Formula; Space group; Case; Theory; Result
CH4; #15; pressure: 2 GPa; HISS; computed minimum direct band gap 10.40 eV
ordered Al2Si0.5Ge1.5O7; #166; -; WC; computed bandgap 2.79 eV
ordered Ba0.5Sr0.5Te; #166; -; r2SCAN meta-GGA; formation energy -2.07 eV atom⁻¹
Br2HgI2Pb; #12; -; vdW-DF3-opt2; formation energy -0.82 eV atom⁻¹